Calculated properties

Within PBEsol, Al₂NP (Pmc2₁, orthorhombic) is found to have an E_form of -0.9 eV atom⁻¹.

Within PET-MAD-S 1.6 (machine-learned potential), W3VCN (Imm2) (+1.5% biaxial strain in the (010) plane) is found to have a lowest optical phonon frequency at Γ (imaginary shown as negative) of 66.12 cm^-1.

BeBi₂CsK₃ (R3m, rhombohedral) was studied in PBEsol (remark: doubtful), where its orientationally averaged electronic relative permittivity ε_r,∞ equals 5.695 and its orientationally averaged refractive index in the long-wavelength limit equals 2.386.

BiP₂RbZn₄ (R3̄m, rhombohedral) was studied in SOGGA, where its density of states N(E) averaged over approximately E_F ± 0.2 eV equals 0.180 states/eV per atom.

MoWC2 (P63/mmc) was studied in PBEsol+DMFT, where its theoretical E_gap equals 0.0 eV. Measurements on MoWC2 (hexagonal, P-6m2) find a band gap of 0 eV (a metal, no gap).

Within PET-MAD-S 1.6 (machine-learned potential), Au₆PdZn (I4/mmm, tetragonal) is found to have a mean atomic volume of 17 Å^3/atom.

CsKO₂Pd (C2/m, monoclinic) (in the KRbPdO₂ lattice) was studied in r2SCAN, where its theoretical E_gap equals 1.6 eV.

Within SevenNet-0 (machine-learned potential), Ag₄PdPt (Pmmm, orthorhombic) is found to have an E_form of 0.0 eV atom⁻¹.

Within r2SCAN, Li₂NbO₆Ta (Imm2, orthorhombic) is found to have an electron effective mass m* of 0.59 m_e.

Al2Cu (Pmmm) was studied in PBEsol, where its cell length a equals 2.655 Å, its b-axis lattice constant equals 3.628 Å, its c lattice constant equals 8.919 Å, its theoretical density equals 4.542 g/cc and its average nearest-neighbor distance ⟨d_NN⟩ equals 2.644 Å. In the lab, Al2Cu (θ, I4/mcm) shows a density of 4.36 g/cm³.

Within SevenNet-l3i5 (machine-learned potential), In₃Ir₂Ta₃ (P6̄2m, hexagonal) (remark: doubtful: it relaxed to a cell whose proportions differ from the given one's by over 8%) is found to have a mean atomic volume of 19 Å^3/atom.

BaMn2Sb2 (I4/mmm) (+3% uniaxial strain along [100]) was studied in HSE12s (remark: not the ground state), where its total magnetic moment per atom equals 2.0 μB/atom.

GeSi8C (R3m) (on the lattice of SnSi8C) was studied in r2SCAN, where its density of states N(E) averaged over approximately E_F ± 0.2 eV equals 0.036 states/eV per atom.

Within PBEsol, PtAu5 (Cmmm) (-3.6% biaxial strain in the (100) plane, other dimensions held) is found to have a lowest optical phonon frequency at Γ (imaginary shown as negative) of 91.69 cm^-1.

InGa6P5As2 (R3m) (-1.5% uniaxial strain along [11-20]) was studied in HSE06 (remark: without LO-TO splitting), where its maximum zone-center phonon frequency (no LO-TO splitting) equals 388 cm^-1.

Within GFN1-xTB (tight binding), Si₇Sn₃ (I4̄m2, tetragonal) (uniaxial [110] strain of -1.5%) is found to have a mean atomic volume of 25 Å^3/atom.